## TaCuAg in P4/nmm
DFT-HSE06 results
remark: doubtful: it includes the strain energy of another functional's geometry
formation energy from the elements: 0.10 eV/atom

## Mn₂F₃I in Cm, no. 8
r2SCAN+D3(BJ) results
remark: not the ground state
formation energy from the elements: -2.23 eV/atom

## NbAg₃Au in Cm, no. 8
r2SCAN+SOC results
formation energy from the elements: 0.19 eV/atom

## CdSbO₂F in P2₁/m, no. 11
SevenNet-l3i5+D3(BJ) (machine-learned potential) results
formation energy from the elements: -1.60 eV/atom

## Zr₆ScGa₂N₃ in C2/m, no. 12
MACE-MPA-0 (machine-learned potential) results
formation energy from the elements: -1.06 eV/atom

## TiZnSi in Cmcm
PET-OMAD-S (machine-learned potential) results
formation energy from the elements: -0.43 eV/atom

## TaNb₅Mo₄Rh₂ in I4/mmm, no. 139
DFT-PBEsol results
formation energy from the elements: -0.21 eV/atom

## Mg₂AuAs in Fm3̄m, no. 225
vdW-DF results
formation energy from the elements: -0.46 eV/atom